Simulation summary

With DFT-r2SCAN, we obtain for the (0 0 1) facet of Hg1 Rb1 Sb1 Se3 [#14] (4.2 Å film) an ionization potential of 4.83 eV.
With DFT-r2SCAN, we obtain for the (1 1 0) facet of Cd1 S3 Zn2 [#36] (5.8 Å film) an ionization potential of 6.26 eV.
Calculations on the (11-20) facet of ordered Sn0.5Ge0.5Se0.5Te0.5 [#160] (4.2 Å film) with LAK yield an ionization potential of 4.84 eV.
With HSE12s, we obtain for the (0 1 0) facet of Pb5 S7 Sn2 [#2] (13.0 Å film) an ionization potential of 4.57 eV.
With DFT (LDA), we obtain for the (1 0 0) facet of Hg1 Na1 P1 S4 [#82] (6.3 Å film) an ionization potential of 5.68 eV.
With HISS+SOC, we obtain for the (10-10) facet of Cd1 Pb5 S6 [#164] (10.7 Å film) an ionization potential of 5.43 eV.
Calculations on the (11-20) facet of Br1 H1 O1 Sr1 [#186] (4.1 Å film) with HISS yield an ionization potential of 7.78 eV.
Calculations on the (0 1 0) facet of In1 Sb2 Se1 [#2] (14.0 Å film) with TASK yield an ionization potential of 4.82 eV.
Calculations on a sheet of UO2Br [Cmcm] (2 layers) with rev-vdW-DF2+U yield an ionization potential of 7.48 eV.
Calculations on the (11-20) facet of Ba1 Ge1 Pd2 [#194] (4.4 Å film) with DFT-HSE06 yield an ionization potential of 3.30 eV.
Calculations on the (0 1 0) facet of Bi2 Ge1 Se5 Sn1 [#8] (5.8 Å film) with DFT-r2SCAN yield an ionization potential of 4.91 eV.
With DFT-HSE06, we obtain for the (11-20) facet of ordered MgSe0.5Te0.5 [#156] (8.8 Å film) an ionization potential of 6.49 eV.
With DFT (LDA), we obtain for the (1 0 0) facet of ordered CdS0.6Te0.4 [#44] (8.6 Å film) an ionization potential of 5.80 eV.
Calculations on the (11-20) facet of As1 Au1 Sr1 [#187] (4.4 Å film) with DFT-HSE06 (remark: doubtful: this k-mesh is coarse for a metal) yield an ionization potential of 3.36 eV.
With DFT-r2SCAN, we obtain for the (110) surface of KAg3Te2 [C2/m] (8.6 Å film) an ionization potential of 4.18 eV.
With DFT-PBEsol, we obtain for the (1 0 0) facet of Br2 Cl4 Fr2 Po1 [#139] (7.7 Å film) an ionization potential of 6.86 eV.
Calculations on a 2D form of ordered GaSe0.5S0.5 with MS0 yield an ionization potential of 6.17 eV.
Calculations on the (1 1 0) facet of Ag2 Br4 Pb1 [#12] (12.7 Å film) with HISS yield an ionization potential of 7.45 eV.
Calculations on the (11-20) facet of Bi1 K1 S2 [#164] (8.1 Å film) with PBEsol+D3(BJ) yield an ionization potential of 4.43 eV.
Calculations on the (1 0 0) facet of Ag1 P1 S1 [#62] (5.9 Å film) with DFT-r2SCAN yield an ionization potential of 4.74 eV.
Calculations on the (11-20) facet of Mg1 Pb1 S3 Sn1 [#156] (9.9 Å film) with DFT-r2SCAN yield an ionization potential of 4.38 eV.
With SOGGA, we obtain for the (11-20) surface of Y2ScN3 [P-3m1] (6.7 Å film) an ionization potential of 3.01 eV.
Calculations on the (0 0 1) facet of Ag1 N1 O3 [#18] (15.3 Å film) with DFT (LDA) yield an ionization potential of 6.74 eV.
With DFT-PBEsol, we obtain for the (0 1 0) facet of Au1 Cs2 Cu1 Se2 [#12] (8.1 Å film) an ionization potential of 2.84 eV.
Calculations on a 2D form of Cl2 O2 W1 with DFT-r2SCAN yield an ionization potential of 8.41 eV.
Calculations on the (010) surface of InAl2N3 [Imm2] (14.6 Å film) with DFT-r2SCAN yield an ionization potential of 5.92 eV.
With DFT-r2SCAN, we obtain for the (1 1 0) facet of Cd1 Cl1 O2 Sb1 [#11] (13.2 Å film) an ionization potential of 6.49 eV.
With mTASK, we obtain for the (0 1 0) facet of Cs2 Pd1 S2 [#71] (18.4 Å film) an ionization potential of 3.35 eV.
Calculations on the (11-20) surface of Li6AsSb [P-6m2] (4.5 Å film) with DFT-PBEsol yield an ionization potential of 3.40 eV.
Calculations on the (0 1 0) facet of Cs2 Se1 [#43] (19.2 Å film) with DFT-r2SCAN yield an ionization potential of 2.65 eV.
With DFT-PBEsol, we obtain for the (0 1 0) facet of Ag1 In1 Mg1 Se3 [#8] (4.2 Å film) an ionization potential of 5.66 eV.
Calculations on the (1 0 0) facet of Pb3 Se4 Sn1 [#139] (9.1 Å film) with HISS yield an ionization potential of 4.54 eV.